Calculated properties

crystal  symmetry  case  theory  result
SnSiGe<sub>2</sub>  P-4m2, no. 115  -  PET-MAD-S 1.6 (machine-learned potential)  volume per atom 24.9 Å³ per atom
K-Co-Zn compound KCo<sub>2</sub>Zn<sub>9</sub>  P6/mmm, no. 191  at 6 gigapascals  AM05  calculated energy gap 0.00 eV
Sr2TiNbO6  I4/m  +1.5% biaxial strain in the (001) plane  DFT-PBEsol  N(E) within ~0.2 eV of E<sub>F</sub> 0.213 states/eV per atom; E<sub>strain</sub> 5.298 meV per atom; mean in-plane stress σ<sub>∥</sub> (positive = tensile) 4.826 GPa
tungsten phosphide (WP)  I4<sub>1</sub>md, no. 109  lattice parameters set to TaP values  DFT (LDA)  bulk modulus 188 GPa
NbMoN2  P-3m1  +1% uniaxial strain along [0001]  DFT-PBEsol  N(E) within ~0.2 eV of E<sub>F</sub> 0.405 states/eV per atom
GeSi7  Pm  -  DFT (LDA)  calculated E<sub>g</sub>^dir 0.347 eV
W<sub>2</sub>Mo<sub>2</sub>S<sub>5</sub>Se<sub>3</sub>  -  nanosheet, +3.6% in-plane uniaxial strain perpendicular to the shortest lattice vector  optB88-vdW  CBM effective mass 0.42 m_e
paraelectric LN  R-3c, no. 167  +1.5% (11-20) biaxial strain, out-of-plane dimension fixed  DFT-PBE  E<sub>strain</sub> 5.116 meV per atom; mean in-plane stress σ<sub>∥</sub> (positive = tensile) 5.078 GPa
Hg<sub>3</sub>ZnTe<sub>4</sub> (mercury zinc telluride)  P-4m2, no. 115  -  Stillinger-Weber (force field)  bulk modulus 45 GPa
ScGaN2  R-3m  on the lattice of ScAlN2  DFT (LDA)  calculated E<sub>g</sub>^dir 2.746 eV
magnesium silicon arsenide (MgSiAs<sub>2</sub>)  Pna2<sub>1</sub>, no. 33  -  DFT-r2SCAN  directionally averaged hole effective mass (harmonic mean) 0.331 m_e
SiTeO<sub>4</sub>  Cmmm, no. 65  at 15 gigapascals  DFT-PBE  calculated energy gap 0.00 eV